Simulation summary

[r2SCAN] RuMg3O5 in Cmme (remark: the magnetic order is undecided): largest site-resolved magnetic moment = 1.16 μB, μ_0M = 0.00 T, min(E_non-FM) − E_FM = -10 meV per magnetic atom
[r2SCAN+U] MnLa2SrO6 in C2: largest site-resolved magnetic moment = 2.62 μB, μ_0M = 0.00 T, min(E_non-FM) − E_FM = -3 meV per magnetic atom
[r2SCAN] Co3MnTi4 in Im-3m: E_form = -0.34 eV/atom
[r2SCAN] Tc4Ti4Sr7BaO24 in P4/mmm, (100) surface (remark: may be polar): surface energy γ = 1.81 J/m2
[r2SCAN+rVV10] chalcopyrite ZnGeAs2 in I-42d: magnetic moment per atom = 0.00 μB per atom
[r2SCAN] Mo3B in P-31m: mass per unit volume = 8.97 g cm⁻³, E_hull (compound itself excluded from the hull) = 318 meV atom⁻¹, cohesive energy = 5.72 eV/atom, N(E_F) = 0.69 per eV per atom
[r2SCAN+U] Al2V3SiO8 in Amm2: magnetic moment per atom = 0.00 μB per atom
[r2SCAN] P3N5 in P2_1/c: calculated E_g = 3.59 eV [experiment: P3N5 (amorphous): optical gap = 5.1 eV (film, approximate value)]